At the HSE12s level, neutral He in an interstitial position in Ca$_5$Ge$_3$ (space group I4/mcm) (calculated in a cell of 32 atoms) (remark: doubtful: the average over energy may be far from the value at the Fermi level itself, and can even change the other way) shows a near-Fermi-level density of states (DOS, window half-width ≈ 0.4 eV) of 0.367 states/eV per atom.
According to HISS, the (100) surface of Cs2NiBr5 (space group I4mm) (15.0 Å film) (remark: doubtful: it includes the strain energy of another functional's geometry) has a γ$_{surf}$ of 0.10 J m⁻².
According to r2SCAN+D3(BJ), CrTe$_2$I (space group C2/m) has a unit cell dimension a of 13.60 Å, a b of 3.948 Å, a lattice constant c of 9.476 Å, a density of 5.779 g/cm3, a nearest-neighbor distance averaged over all atoms of 2.740 Å and an interaxial angle β in the conventional cell of 101.2 °.
At the HISS+SOC level, an atomically thin sheet of RhSbSe$_4$ (space group C2/m) (2L) shows a theoretical E$_{gap}$ of 1.37 eV.
According to PBEsol, a P-on-As substitution in La$_4$SnAsS$_2$ (space group P2/m) (sublattice concentration 1/4) has a substitution energy E$_{sub}$ of -0.05 eV.
At the PET-MAD-S 1.6 (machine-learned potential) level, VMo2 (space group C2/m) shows a volume per atom of 14.9 Å³ per atom.
According to MACE-MPA-0 (machine-learned potential), a neutral Se interstitial in La6SnP2Se3 (space group P-1) (36-atom cell, from the pure elements) has a ΔE$_f$ of 0.08 eV.
According to r2SCAN, the PtNi$_2$CuAl$_2$ (110) surface (space group P4mm) (film 8.2 angstroms in thickness) has a near-Fermi-level density of states (DOS, window half-width ≈ 0.2 eV) of 0.507 states/eV per atom.
According to rVV10, WMo$_2$S$_3$Te$_3$ (space group Cm) has a formation energy per atom of -0.47 eV/atom.
According to PBEsol, a Zr-on-Ta substitution in TaVAl$_6$ (space group P4/mmm) (sublattice concentration 1/4) has a near-Fermi-level density of states (DOS, window half-width ≈ 0.4 eV) of 0.278 states/eV per atom.
Measurements on undoped Ta2O5 (phase not stated) find a band gap of 3.9 eV. According to HSE06, a Cr-on-Ta substitution in Ta$_2$O$_5$ (space group Pmmn) (with 25% chromium) has a theoretical largest E$_g$ near the Fermi energy of 2.283 eV, a theoretical gap between the highest occupied and lowest unoccupied levels of 2.283 eV and a net spin magnetisation per cell of 1 μ_B.
At the r2SCAN level, Sr$_2$Ni$_4$SnAs$_3$ (space group P-4m2) shows a unit cell dimension a of 4.242 Å and a lattice constant c of 9.960 Å.